First-principles data

Calculations on a Ca-site vacancy in CaZnC₂O₆ in R3̄, No. 148 with r2SCAN with HSE06 band edges yield a transition level ε(−1/−2) measured from the VBM of 2.04 eV and a transition level ε(−1/−2) measured down from the CBM of 4.14 eV.
With r²SCAN, we obtain for the complex formed by a Te-for-As substitution and a Si-for-Ga substitution in zinc-blende GaAs in F4̄3m, No. 216 a minimum computed energy of the pair at 4.7 Å relative to the pair at its shortest separation (total charge +2) of -0.24 eV.
With r²SCAN, we obtain for Ta migration by the interstitial mechanism in La2O3 in P-3m1 (hexagonal, charge +2, unpaired electrons: 3) an E_mig within the (0 0 1) plane of 2.17 eV.
Calculations on the (001) surface of Ca2YW2O8(AsO4) in I41/a (ending in 2 O over Ca) with r²SCAN yield a perpendicular relaxation of the outermost oxygen atoms away from the slab's central plane of -0.01 Å.
With r²SCAN, we obtain for In₄Mg₄Sr₃ (001) in Immm, No. 71 (terminated by Sr over 2 Mg) an E_vac − E_F of 2.60 eV.
With r2SCAN+rVV10 with HSE06 band edges, we obtain for a Sb-on-S antisite in Sb₂S₃ in P1̄, No. 2 (Wyckoff 2i, x = 0.28, y = 0.43, z = 0.61, growth conditions giving the defect its lowest formation energy) a defect formation energy with E_F halfway between the VBM and CBM of 1.08 eV.
Calculations on a Li-for-Mg substitution in MgBa₂Si₂O₇ in P4̄2₁m, No. 113 with r2SCAN with HSE06 band edges (remark: further charges may be stable) yield a transition level ε(0/−1) measured from the VBM of 1.81 eV and a transition level ε(0/−1) measured down from the CBM of 4.46 eV.
Calculations on a Te-for-As substitution in BeAs₂ in C2/c, No. 15 (Wyckoff site 8f, x = 0.24, y = 0.31, z = 0.25, optimal growth conditions for forming this defect) with r2SCAN with HSE06 band edges yield a defect formation energy ΔH_D,q (q = +1, E_F = E_V) of 0.56 eV and a defect formation energy ΔH_D,q (q = 0, E_F = E_V) of 1.55 eV.
Calculations on a N-for-Se substitution in chalcopyrite GaAgSe₂ (Δμ at the growth limit of lowest defect ΔH_f) with r2SCAN+rVV10 with HSE06 band edges (remark: further charges may be stable) yield a defect formation energy ΔH_D,q (q = +1, E_F = E_V) of 3.53 eV, a defect formation energy ΔH_D,q (q = 0, E_F = E_V) of 2.82 eV and a defect formation energy ΔH_D,q (q = -1, E_F = E_V) of 3.13 eV.
Calculations on a La-for-Al substitution in wurtzite AlN in P6₃mc, No. 186 (Δμ at the growth limit of lowest defect ΔH_f) with r2SCAN with HSE06 band edges (remark: further charges may be stable) yield a defect formation energy ΔH_D,q (q = +1, E_F = E_V) of 2.23 eV, a defect formation energy ΔH_D,q (q = 0, E_F = E_V) of 3.13 eV, a defect formation energy ΔH_D,q (q = -1, E_F = E_V) of 8.99 eV and a defect formation energy ΔH_D,q (q = -2, E_F = E_V) of 15.28 eV.
With r2SCAN with HSE06 band edges, we obtain for a Sn-for-Bi substitution in Cr₄BiRbO₁₄ in P2₁/c, No. 14 a full width at half maximum of the emission band at 300 K for hole capture at charge -1 of 0.56 eV.
Calculations on the (31-1) surface of KTlO in C2/m (ending in KTlO over KTlO, from the bulk band edges) with r²SCAN yield an electron affinity χ of 1.90 eV.
Calculations on C₂H₇N₄NaO₂ (110) in Pnma, No. 62 (terminated by 2 H (out of H₄N₄) over H, HO (out of NaCHO₂), C (out of CHN₂), a half layer of H, HN₂ (out of CHN₂), NaCO (out of NaCHO₂), H₂N₄ (out of H₄N₄) and H, from the bulk band edges) with HSE06 yield an E_vac − E_VBM of 7.21 eV.
Calculations on the (100) surface of Sc2CrC3 in Pbam (ending in Sc (out of ScC) over Cr, C, C (out of ScC), C, 2 Sc, C and ScC) with r²SCAN yield a specific surface energy of 2.16 J/m².
Calculations on Ni3O4 in Fd-3m with r2SCAN+U yield an E_f of -1.02 eV atom⁻¹.
With r2SCAN with HSE06 band edges, we obtain for Se on P's site in RuP3 in P-1 (site 2i at 0.18 0.05 0.94, in the growth that favours it most) (remark: further charges may be stable) a defect formation energy ΔH_D,q (q = +1, E_F = E_V) of -0.36 eV and a defect formation energy ΔH_D,q (q = 0, E_F = E_V) of 1.55 eV.